Computed values

We ran r2SCAN on MgZn2Se2Te (space group Cmc21) and found that its unit-cell edge length a is 4.177 Å, its b is 21.65 Å, its unit-cell edge length c is 6.855 Å, its ρ_calc is 4.721 g/cm³, its mean NN distance is 2.512 Å and its Zn–neighbour distance averaged over the 4 closest atoms is 2.552 Å.
When Sc substituting for Ta in Ta (space group Im-3m) (1 in 32) is calculated with r2SCAN, the unit-cell edge length a is 3.311 Å, the ⟨d_NN⟩ (dopant site, 8-fold coordination) is 2.923 Å and the atomic volume change ΔΩ/Ω_0 is 0.524 %.
When Se_{Te} in NaLiTe (space group Pnma) (1 in 8) is calculated with PBEsol, the unit-cell edge length a is 7.574 Å, the b is 4.521 Å, the unit-cell edge length c is 8.208 Å, the ⟨d_NN⟩ (dopant site, 9-fold coordination) is 2.932 Å and the atomic volume change ΔΩ/Ω_0 is -2.425 %.
When HfTi2MoN4 (space group P-3m1) is calculated with r2SCAN, the unit-cell edge length a is 2.979 Å and the unit-cell edge length c is 10.84 Å.
We ran r2SCAN on Sb_{Ge} in Na2CdGeSe4 (space group I-4) (1 in 4) and found that its unit-cell edge length a is 6.728 Å, its unit-cell edge length c is 10.37 Å, its ⟨d_NN⟩ (dopant site, 4-fold coordination) is 2.625 Å and its atomic volume change ΔΩ/Ω_0 is 2.543 %.
When a (0001) slab of CrAl3 (about 9 Å thick) is calculated with PBEsol, the unit-cell edge length a is 5.413 Å, the mean NN distance is 2.619 Å and the vertical distance between the top and bottom atoms is 7.025 Å.
We ran r2SCAN on Ga3AlP2Sb2 (space group Cmm2) and found that its unit-cell edge length a is 8.186 Å, its b is 8.191 Å and its unit-cell edge length c is 5.822 Å.
When Sb_{S} (site 3 of 4) in AgS2 (space group Cc) (1 in 32) is calculated with r2SCAN, the unit-cell edge length a is 6.398 Å, the b is 11.15 Å, the unit-cell edge length c is 7.903 Å, the mean nearest-neighbor distance d_NN of the dopant site is 2.516 Å and the atomic volume change ΔΩ/Ω_0 is 0.229 %.
When Pt_{Nb} in B-Nb2O5 (1 in 8) is calculated with HSE06, the unit-cell edge length a is 12.73 Å, the b is 4.894 Å, the unit-cell edge length c is 5.529 Å, the ⟨d_NN⟩ (dopant site, 6-fold coordination) is 1.977 Å and the atomic volume change ΔΩ/Ω_0 is -0.833 %.
When Cs substituting for Sr (3-fold site) in Sr2ZnAsBi (space group P-1) (1 in 12) is calculated with r2SCAN, the unit-cell edge length a is 4.507 Å, the b is 7.729 Å, the unit-cell edge length c is 9.834 Å, the ⟨d_NN⟩ (dopant site, 3-fold coordination) is 3.416 Å and the atomic volume change ΔΩ/Ω_0 is 2.443 %.
We ran r2SCAN on Pt substituting for Ni in Pd3Ni3In14 (space group R3m) (1 in 6) and found that its unit-cell edge length a is 13.25 Å, its unit-cell edge length c is 8.111 Å, its ⟨d_NN⟩ (dopant site, 9-fold coordination) is 2.797 Å and its atomic volume change ΔΩ/Ω_0 is 0.861 %.
When Ta_{Al} in Pt2CuAl (space group P4/mmm) (1 in 8) is calculated with r2SCAN, the unit-cell edge length a is 3.960 Å, the unit-cell edge length c is 3.553 Å, the ⟨d_NN⟩ (dopant site, 12-fold coordination) is 2.713 Å and the atomic volume change ΔΩ/Ω_0 is 1.270 %.